{"formula": "F interstitial at the asymmetric 70° (10 -6 -4 1)/(8 -6 -2 -9) grain boundary in hcp Ru", "case": "site ranked 42 of 79 from the most stable by a learned potential, 0.99 solute atoms per nm²", "xc": "GGA-PBEsol", "remark": "not checked against measurements; it moved off that site as it relaxed", "segregation energy, E_seg = E(segregated) − E(most stable site in bulk Ru) [eV]": -1.23}